Simulation summary

Formula	Symmetry	Case	Theory	Result
GaAlO<sub>3</sub>	R-3	-	r2SCAN meta-GGA	density 5.30 g/cm³; energy above the lowest-energy combination of other phases 13 meV atom⁻¹; cohesive energy E<sub>c</sub> 5.68 eV per atom
Hf<sub>3</sub>Ti<sub>3</sub>C<sub>2</sub>N<sub>3</sub>	Cm	isolated Cu solute atom	r2SCAN meta-GGA	enthalpy of dissolution per Cu atom 2.55 eV; solution energy of Cu referenced to its chemical potential at saturation 2.66 eV; Cu impurity relaxation volume Ω<sub>rel</sub> 9.6 Å³; heat of solution at saturation minus that from the element 0.11 eV
eta-Hf<sub>4</sub>Co<sub>2</sub>N	-	-	r2SCAN meta-GGA	maximum local magnetic moment 1.07 μB; saturation magnetization 0.00 T; absolute value of the spin polarization at E<sub>F</sub> 0.00 %; min(E<sub>non</sub>-FM) − E<sub>FM</sub> -24 meV per magnetic atom
CdSe<sub>2</sub>	Pnnm	-	r2SCAN+rVV10	modulus of rigidity (G) 17 GPa; elastic modulus 47 GPa